Calculations on dissociative electron capture by gaseous SiHClI to give SiHI⁻ and atomic chlorine with ωB97M-V//ωB97X-D3(BJ) (remark: not checked against measurements) yield a thermochemical threshold energy at 0 K of 1.83 eV.

With RPBE//rev-vdW-DF2, we obtain for the reaction Si3H8* + F* → SiH3SiH2SiH2* + HF* on Si-terminated PtSi(011) (axes b < a < c) (remark: not checked against measurements) a reaction energy (each species adsorbed separately) of 0.81 eV.

With rev-vdW-DF2//r²SCAN+rVV10, we obtain for bis(tert-butylimido)bis(dimethylamido)molybdenum adsorbed on a full inhibitor layer of acetic acid (bound by AcOH + NH2* → C2H3O2* + NH3; 4.3 per nm²) on amorphous Si3N4 with 4.3 NH2 and 4.3 NH per nm² (1.16 nm² cell) (remark: not checked against measurements; crowded by its periodic images; one patch of a glass that a learned potential made; the slab has a lower form) a molecular adsorption energy (negative if bound) of -0.81 eV.

With r²SCAN ΔSCF on r²SCAN+rVV10 geometries, we obtain for a C atom (bonded to H and 2 C, and to Ru of the surface; one of 4 alike) of intact adsorbed CpH on bare RuAl(110) (coverage 1.00 per nm²) (remark: its lab check passed, but had no case like this) a core-level C 1s binding energy (from the Fermi level, calibrated to one measured line) of 283.69 eV.